DFT results

GeSi2N4 [P21/m] by DFT-PBE (remark: doubtful: it includes the strain energy of another functional's geometry) -> E_form -0.8 eV atom⁻¹